Ca8PN4 in F-43m, (001) surface, 15.7 Å film by vdW-DF-C09 (remark: doubtful: it includes the strain energy of another functional's geometry) -> γ_surf 0.73 J/m^2
As₃Cd₂KZn₂(11-20) in R-3m, film 10.5 angstroms in thickness by hybrid DFT (HSE06) -> γ_surf 0.44 J/m^2
MoNZr(100) in P4/nmm, film 6.4 angstroms in thickness by DFT (LDA) (remark: doubtful: it includes the strain energy of another functional's geometry) -> γ_surf 3.29 J/m^2
Ta₂W(10-11) in P-3m1, film 9.2 angstroms in thickness by EAM (force field) -> γ_surf 2.65 J/m^2
CMg₂Ni₄(001) in I4₁/amd, film 11.2 angstroms in thickness by BLYP (remark: doubtful: it includes the strain energy of another functional's geometry) -> γ_surf 1.11 J/m^2
C₃Hf₂NTi₂(11-20) in R-3m, film 6.3 angstroms in thickness by DFT (r2SCAN) -> γ_surf 3.31 J/m^2
ordered Ga₀.₄Al₀.₆Sb(100) in I-4m2, film 8.7 angstroms in thickness by BEEF-vdW (remark: doubtful: it includes the strain energy of another functional's geometry) -> γ_surf 0.55 J/m^2
MgRh₂Si(110) in Fm-3m, film 6.3 angstroms in thickness by r²SCAN+D3(BJ) -> γ_surf 1.95 J/m^2
AuNiSn₆(11-20) in R-3, film 12.7 angstroms in thickness by DFT-PBEsol -> γ_surf 0.62 J/m^2
As₃GaIn₂(100) in Cmc2₁, film 8.2 angstroms in thickness by rMS-RPBEl (remark: doubtful: it includes the strain energy of another functional's geometry) -> γ_surf 0.36 J/m^2
PbAl2ZrO6 in P-3m1, (11-20) surface, 3.4 Å film by HISS+SOC (remark: doubtful: it includes the strain energy of another functional's geometry) -> γ_surf 0.36 J/m^2
Al₄Mo(001) in I4/m, film 10.5 angstroms in thickness by TM (remark: doubtful: it includes the strain energy of another functional's geometry) -> γ_surf 2.14 J/m^2
InS₆Ti₃(11-20) in R-3, film 8.7 angstroms in thickness by r²SCAN+D3(BJ)-ATM -> γ_surf 0.55 J/m^2
NbIr3 in Pm-3m, (311) surface, 3.5 Å film by BLYP (remark: doubtful: it includes the strain energy of another functional's geometry) -> γ_surf 2.54 J/m^2
V3S4 in C2/m, (010) surface, 7.9 Å film by SOGGA (remark: not the ground state; doubtful: it includes the strain energy of another functional's geometry) -> γ_surf 1.32 J/m^2
ordered ScTe₀.₅S₀.₅(11-20) in P6₃/mmc, film 3.8 angstroms in thickness by r²SCAN+SOC (remark: doubtful: it includes the strain energy of another functional's geometry) -> γ_surf 0.68 J/m^2
Sr3Mg2Al4 in C2/m, (010) surface, 9.6 Å film by PET-OMat-S (machine-learned potential) -> γ_surf 0.61 J/m^2
InPd₇(100) in I4/mmm, film 5.9 angstroms in thickness by DFT (r2SCAN) -> γ_surf 1.64 J/m^2
MgAgAs-type ErNiSb(110), film 8.8 angstroms in thickness by PET-OMat-S (machine-learned potential) -> γ_surf 1.23 J/m^2
AuSn4Sb2 in C2/m, (110) surface, 7.9 Å film by PET-OMAD-S (machine-learned potential) -> γ_surf 0.35 J/m^2
Al₂AuTi₃(110) in P4/mmm, film 8.0 angstroms in thickness by DFT-PBEsol -> γ_surf 1.87 J/m^2
CuMgP₂Y(11-20) in P3m1, film 4.0 angstroms in thickness by hybrid DFT (HSE06) -> γ_surf 0.96 J/m^2
CuPt₂Y(100) in I4/mmm, film 8.2 angstroms in thickness by HSE03 (remark: doubtful: it includes the strain energy of another functional's geometry) -> γ_surf 1.53 J/m^2
Mo₇Ta(10-10) in R-3m, film 5.1 angstroms in thickness by DFT-PBEsol -> γ_surf 3.29 J/m^2
Ag₃Au₄Sn₂(100) in C2/m, film 13.1 angstroms in thickness by DFT (r2SCAN) -> γ_surf 0.69 J/m^2
AlLa₅Mg₄(110) in P4/mmm, film 8.2 angstroms in thickness by BEEF-vdW (remark: doubtful: it includes the strain energy of another functional's geometry) -> γ_surf 0.86 J/m^2
GaAlNAs in P2221, (110) surface, 3.6 Å film by PET-OMAD-S (machine-learned potential) -> γ_surf 0.29 J/m^2
PRuSb(010) in Pmn2₁, film 11.1 angstroms in thickness by DFT-PBEsol -> γ_surf 1.86 J/m^2
GaInSrZn₂(100) in Imm2, film 8.7 angstroms in thickness by BLYP (remark: doubtful: it includes the strain energy of another functional's geometry) -> γ_surf 0.65 J/m^2
As₂AuPdSr(100) in P4/nmm, film 8.9 angstroms in thickness by PET-MAD-S 1.6 (machine-learned potential) -> γ_surf 0.67 J/m^2
Ti4CuGa5 in P4/m, (110) surface, 4.4 Å film by hybrid DFT (HSE06) (remark: doubtful: it includes the strain energy of another functional's geometry) -> γ_surf 2.19 J/m^2
FeIrTi₂(110) in P4/mmm, film 6.3 angstroms in thickness by PET-OMat-S (machine-learned potential) -> γ_surf 2.12 J/m^2